First-principles data

Calculations on monoclinic BiIn(BO<sub>3</sub>)<sub>2</sub> [C2] with G0W0 with the Bethe-Salpeter equation (from r²SCAN) yield a lowest direct exciton energy (G0W0+BSE) of 5.43 eV and a calculated exciton binding energy E<sub>b</sub> accounted for in the optical band gap of 0.89 eV.